Computed values

Within hybrid DFT (HSE06), a Ga vacancy with added 2 H near the interface of amorphous Al2O3 on amorphous InGaZnO4 (within non-crystalline InGaZnO4, 2.2 Å from interface no. 1) (remark: one site in one model; a metastable level; the glass itself may hold the carrier; includes a wider rearrangement of the stack; a broken-symmetry spin state; this method missed its lab check) is found to have an E(+4/+3) − EV, with EV of amorphous InGaZnO4 of 0.34 eV.
a Ga vacancy with added 3 H near the interface of amorphous SiO2 on amorphous InGaZnO4 (within non-crystalline InGaZnO4, 2.6 Å from interface no. 1) was studied in TASK (remark: one site in one model; one charge is only metastable; the glass itself may hold the carrier; includes a wider rearrangement of the stack; the same calculation in HSE06 missed its lab check), where its E(+2/0) − EV, with EV of amorphous InGaZnO4 equals -0.04 eV and its E(+1/0) − EV, with EV of amorphous InGaZnO4 equals -0.94 eV.